Br6In2NaY (R3), +5.4% shear strain between [0001] and [11-20] | r2SCAN+rVV10+SOC | strain-induced change in total energy: 2.031 meV atom⁻¹ | shear stress σs: 0.333 GPa
Cu3LiTe4Ti (P-43m), +1.5% biaxial strain in the (111) plane | PET-MAD-S 1.6 (machine-learned potential) | strain-induced change in total energy: 1.977 meV atom⁻¹ | mean in-plane normal stress in the tension-positive convention: 0.877 GPa
Ge7SiSn4 (P3m1), -3% biaxial strain in the (0001) plane, other dimensions held | GFN1-xTB (tight binding) | strain-induced change in total energy: 22.09 meV atom⁻¹ | mean in-plane normal stress in the tension-positive convention: -4.583 GPa
MgTl2SiSe4 (I-42m), -1% biaxial strain in the (001) plane | SCAN | strain-induced change in total energy: 1.131 meV atom⁻¹ | mean in-plane normal stress in the tension-positive convention: -0.628 GPa
Al4C4Si (P6_3mc), +1% uniaxial strain along [1-100] | PBEsol | strain-induced change in total energy: 1.095 meV atom⁻¹ | uniaxial normal stress (compression negative): 3.120 GPa
CdMg2O6Zn3 (P3m1), -0.8% biaxial strain in the (10-10) plane | PBEsol | strain-induced change in total energy: 1.213 meV atom⁻¹ | mean in-plane normal stress in the tension-positive convention: -2.432 GPa
AlPtSr2 (R3m), -1% uniaxial strain along [11-20] | MACE-MPA-0 (machine-learned potential) | strain-induced change in total energy: 0.309 meV atom⁻¹ | uniaxial normal stress (compression negative): -0.285 GPa
Ge3Si2Sn (I-4m2), +1% uniaxial strain along [001] | r2SCAN | strain-induced change in total energy: 0.675 meV atom⁻¹ | uniaxial normal stress (compression negative): 1.025 GPa